Rh_5 on ML 1T-PtSe$_2$, unreacted with the surface / r2SCAN+rVV10 (remark: this method missed its lab check; rests on an intact structure that is metastable against reacting with the surface; the flat form isn't level) / energy of the heaped or upright form less the flat-lying form: -0.84 eV
cluster of 4 Sn atoms on α-cristobalite SiO$_2$(101) with 4.9 surface F per nm², unreacted with the surface / HSE06+D3(BJ)//r2SCAN+rVV10 (remark: the same calculation in r2SCAN+rVV10 missed its lab check; the flat form isn't level) / energy of the heaped or upright form less the flat-lying form: 0.01 eV
Sn_4 on bare β-Mo$_2$N-type tetragonal W$_2$N(001), unreacted with the surface / RPBE (remark: the same calculation in r2SCAN+rVV10 missed its lab check; the surface is metastable, as it has a lower form) / energy of the heaped or upright form less the flat-lying form: 0.96 eV
Ir_2 cluster on the clean RuAl(110) surface, unreacted with the surface / PBEsol (remark: the same calculation in r2SCAN+rVV10 missed its lab check) / energy of the heaped or upright form less the flat-lying form: 3.43 eV
Pd_6 on clean monoclinic HfO$_2$(-111), unreacted with the surface / PBEsol (remark: the same calculation in r2SCAN+rVV10 missed its lab check; rests on an intact structure that is metastable against reacting with the surface) / energy of the heaped or upright form less the flat-lying form: -0.55 eV
Cu_2 cluster on the clean TiC(100) surface, unreacted with the surface / RPBE (remark: the same calculation in r2SCAN+rVV10 missed its lab check) / energy of the heaped or upright form less the flat-lying form: 0.57 eV
a 2-atom Sn cluster on Co(0001), unreacted with the surface / RPBE (remark: the same calculation in r2SCAN+rVV10 missed its lab check) / energy of the heaped or upright form less the flat-lying form: 2.10 eV
Ta_3 on graphene, unreacted with the surface / PBEsol (remark: the same calculation in r2SCAN+rVV10 missed its lab check) / energy of the heaped or upright form less the flat-lying form: 1.25 eV
Au_6/ML-WSe$_2$ (ML = monolayer), unreacted with the surface / r2SCAN+rVV10 (remark: this method missed its lab check; the flat form isn't level) / energy of the heaped or upright form less the flat-lying form: -0.05 eV
4-atom indium cluster on the (100) surface of copper, unreacted with the surface / PBEsol (remark: the same calculation in r2SCAN+rVV10 missed its lab check) / energy of the heaped or upright form less the flat-lying form: 0.80 eV
6-atom tungsten cluster on the (110) surface of molybdenum, unreacted with the surface / PBEsol (remark: the same calculation in r2SCAN+rVV10 missed its lab check) / energy of the heaped or upright form less the flat-lying form: 2.04 eV
Rh_6 cluster on the clean TiN(100) surface, unreacted with the surface / RPBE (remark: the same calculation in r2SCAN+rVV10 missed its lab check; a larger cell may hold a lower, longer shape) / energy of the heaped or upright form less the flat-lying form: -0.73 eV